DFT results

At the DFT-PBEsol level, tetragonal Al1 Ga2 Mn5 (I4/mmm, No. 139) (remark: not the ground state) shows a density of states within about 0.2 eV of the Fermi level of 0.769 states/eV per atom, a spin polarisation near the Fermi level of -14.31 %, a largest spin moment on one atom of 2.135 μB, a magnetocrystalline anisotropy (positive for an easy axis) of 0.170 meV/atom, a magnetocrystalline anisotropy per volume (positive for an easy axis) of 2.231 MJ/m³ and an orbital moment of the most magnetic element of 0.029 μB.
At the DFT (LDA) level, A15 Ta shows a density of states within about 0.2 eV of the Fermi level of 1.059 states/eV per atom.